Calculated properties

Within r2SCAN meta-GGA, the metal atom (of those within 4 Å) whose 1s level changes most at an O vacancy (charge +2) in a-Ga-Zn-O (cation ratio Ga:Zn = 1:5) (remark: such values missed their lab check; a learned potential made the glass; some sites include a lasting rearrangement of the glass) is found to have an absolute ⁷¹Ga C_Q (mean of 4 sites where that metal is Ga) of 52.9 MHz, a smallest absolute ⁷¹Ga NQCC (C_Q) across 4 sites where that atom is Ga of 23.7 MHz, a highest gallium-71 quadrupolar coupling magnitude C_Q across 4 sites where the atom is gallium of 64.9 MHz and a 1σ scatter in the magnitude of C_Q(⁷¹Ga) over 4 sites occupied by Ga of 19.6 MHz.

The reaction Zn-O + HF → Zn-F + H-O of one molecule with one Zn-O bond in amorphous-phase Zn2SiO4 (avg. over 2 typical bond sites) was studied in r²SCAN+rVV10 (remark: barely checked against measurements; a learned potential made the glass; probably about 0.2 eV too low, to judge by coupled cluster on molecules; the search is unsure in glasses with a metal; many such bonds gave no path; the molecule may have easier ways to react; at some sites the attacked bond doesn't fully break; at some sites a higher saddle may lie on the way), where its ΔE‡ (relative to the separated gas molecule and glass) equals 0.66 eV.

An N atom (in C6H18N3Zr; bonded to 2 C and Zr) of reacted ZrCp(NMe2)3 (split into C6H18N3Zr (on Al and O) and C5H5 (on Al)) on clean (0001) face of Al2O3 in the alpha phase (surface concentration Γ = 0.73 nm⁻²) was studied in r²SCAN ΔSCF on r²SCAN+rVV10 geometries (remark: not checked against measurements; other products may be lower), where its shift in N 1s binding energy from N bonded to 2 C and Zr in gas-phase ZrCp(NMe2)3 (mean over 3 atoms) equals 0.15 eV, its initial-state part of the N 1s shift (relative to N bonded to 2 C and Zr in gaseous ZrCp(NMe2)3, a mean over 3 such atoms) equals 0.96 eV and its final-state (screening) part of the N 1s shift (relative to N bonded to 2 C and Zr in gaseous ZrCp(NMe2)3, a mean over 3 such atoms) equals -0.81 eV.

Within LAK on r²SCAN geometries, an O atom (bonded to 2 Ga and 1 Zn at 1.85 to 1.93 Å) in amorphous indium gallium zinc oxide with an atomic ratio of In:Ga:Zn = 1:3:6 (melt-quench model no. 5, without defects) (remark: such values missed their lab check; a learned potential made the glass) is found to have a ¹⁷O quadrupolar coupling constant C_Q of 4.05 MHz.